Calculated properties

Crystal & System & Method & H-Sb distance at the transition state (a bond that the reaction forms) [Å] & C-H distance at the transition state (a bond that the reaction breaks) [Å] & Ga-C distance at the transition state (a bond that the reaction breaks, shorter of two) [Å] & Ga-C distance at the transition state (a bond that the reaction breaks, longer of two) [Å] & Lower bound on the transition state's imaginary frequency [cm-1] \\
\hline
otherwise clean GaSb(110) surface & reaction C2H5* → H* + C2H4(g) (β-hydride elimination; the group's β H atom goes to a surface Sb atom that is three or more bonds from its site) at two bonded surface atoms (Ga-C2H5 and bare Sb), 1.58 nm² cell & r²SCAN+rVV10 & 1.76 & 2.04 & 2.08 & 3.08 & 90 \\